Simulation summary

crystal, symmetry, case, functional, 50% thermal conductivity accumulation frequency [cm-1], 90% thermal conductivity accumulation frequency [cm-1]
GaInSeS, P-3m1, at 300 K, r2SCAN+rVV10, 54, 97
Li14P2O3N6, P-3, at 300 K, DFT-r2SCAN, 114, 217
HoCsS2, R-3m, at 600 K, r2SCAN+rVV10, 48, 109
Ca2Ba2P2O, I4/mmm, at 300 K, r2SCAN+rVV10, 47, 212
Fe3OF5, C2/m, at 600 K, r2SCAN+U, 75, 207
YLaTe3, Cmcm, at 600 K, r2SCAN+rVV10, 48, 136
SnIn2ZnAs4, I-42m, at 600 K, r2SCAN+rVV10, 35, 86
TiV2O4, Fd-3m, at 600 K, r2SCAN+U, 95, 218
TbNaS2, R-3m, at 600 K, DFT-r2SCAN, 67, 121
BaSiN2, Cmce, at 300 K, DFT-r2SCAN, 63, 403
FePS, Pmn21, at 300 K, DFT-r2SCAN, 163, 280
2H delafossite AlCuO2, -, at 300 K, DFT-r2SCAN, 135, 385
SrCa8As6, R-3, at 600 K, r2SCAN+rVV10, 42, 110
Ba2GaBiO, P21/m, at 300 K, r2SCAN+rVV10, 33, 80
AgYCaSe3, P21/m, at 300 K, r2SCAN+rVV10, 31, 148
BaZn3B2O6F2, P-3, at 600 K, DFT-r2SCAN, 56, 259
CdMg3Te4, P-43m, at 300 K, r2SCAN+rVV10, 26, 67
TaNbO2N2, C2/m, at 300 K, DFT-r2SCAN, 63, 262
MoVGa2O6, C2/c, at 600 K, r2SCAN+U, 63, 198
PdGd2BaO5, P4/mbm, at 300 K, DFT-r2SCAN, 61, 294
KNaPrNbO5, P4/nmm, at 300 K, DFT-r2SCAN, 51, 296
monoclinic HfO2, P21/c, at 300 K, DFT-r2SCAN, 78, 235
La2OS2, Pnma, at 600 K, DFT-r2SCAN, 42, 117
NiBi2O6, Pnnm, at 300 K, r2SCAN+U, 60, 112